Computed values

Task: estimate the PBEsol + Boltzmann transport with a constant mean free path result for Nb3Si2 (space group P4/mbm) (r2SCAN structure) (remark: the same calculation in r2SCAN missed its lab check).
Answer: apparent carrier concentration from the magnitude of the mean Hall coefficient at 295 K 2.94 ×10²² cm⁻³ and μ_H(295 K) per nm of mean free path 1.72 cm²/(V s)

Task: estimate the RPBE//PBE0-D3(BJ) result for the gas-phase reaction Nb2Cl10 → 2 NbCl5 (remark: not checked against measurements).
Answer: enthalpy of dissociation at 298 K -34.0 kJ/mol

Q: What does RPBE//r2SCAN+rVV10 give for the etch step (*O)3SiF + COF2(g) → (*O)2SiF2 + *OCOF (COF2 breaking the Si-O back bond) on amorphous SiO2 with a surface OH concentration of 4.1 × 10¹⁴ cm⁻² (Si site with initial bond lengths Si-F 1.58 Å and Si-O 1.60, 1.61, 1.63 Å, breaking the 1.63 Å bond, 1.45 nm² cell) (remark: not checked against measurements; one patch of a glass that a learned potential made; one site of one small amorphous model; the reference surface relaxed to a lower form; the surface is metastable, as it has a lower form)?
A: The energy change on adsorption of the intact reactant (negative if bound) is 0.20 eV and the product energy relative to the separated reactants is -1.19 eV.

Task: estimate the r²SCAN result for Pca2₁ HfO2 with 9.38% Zn on cation sites, compensated by vacancies on 4.69% of O sites (σ = 0, Hf29Zn3O61 SQS (one configuration), monodomain, direction 1 = longest axis, direction 3 = +P defined from the fluorite structure) (remark: not checked against measurements).
Answer: second-order elastic constant C44 70 GPa, second-order elastic constant C55 69 GPa and second-order elastic constant C66 95 GPa

Task: estimate the HSE06 on r2SCAN geometries result for a Ga atom (bonded to 4 O; 2.46 Å from the defect) at interstitial H (charge +1; as a hydroxyl; nearest metals Ga at 2.4 Å, Ga at 2.5 Å, In at 2.6 Å, In at 2.9 Å and In at 3.1 Å) in amorphous In-Ga-O with In:Ga = 1:2 (remark: such values missed their lab check; a learned potential made the glass).
Answer: quadrupole interaction constant C_Q of the ⁷¹Ga nucleus 8.2 MHz

Q: What does LDA give for the P42/nmc tetragonal modification of ZrO2 (epitaxially strained to the (101) plane of the polar phase at -2% biaxial strain, in its own lowest-energy orientation) (remark: the same calculation in r2SCAN+rVV10 missed its lab check)?
A: The mean static k value at fixed strain is 34.4, the static permittivity normal to the film at fixed strain, with its fourfold axis at about 45° to the film's normal is 34.1, the lowest principal low-frequency permittivity at constant strain, electronic plus ionic is 19.9, the intermediate principal value of the clamped static dielectric tensor is 38.7 and the maximum principal static dielectric constant, strain-clamped is 44.5.

Task: estimate the HSE result for RhSn (space group P2_13) (r2SCAN-relaxed structure).
Answer: Sharvin conductance per unit area through the (001) plane 0.143 ×10¹⁵ S/m², Sharvin conductance per unit area through the (110) plane 0.145 ×10¹⁵ S/m² and Sharvin conductance per unit area through the (111) plane 0.147 ×10¹⁵ S/m²

Q: What does optB88-vdW//r2SCAN+rVV10 give for the reaction [C4H9S]* + ZrCl4 → Cl* + [C4H9S]ZrCl3* at a full inhibitor layer of butanethiol (bound by BuSH → C4H9S* + ½ H2; 5.6 per nm²), less one molecule per cell, on pristine TiN(100) (simulation cell cross-section 1.78 nm²) (remark: not checked against measurements; from a constrained structure, not a true saddle; its electronic state is in doubt; the reference layer relaxed to a lower form)?
A: The reaction barrier from the adsorbed state is 1.13 eV.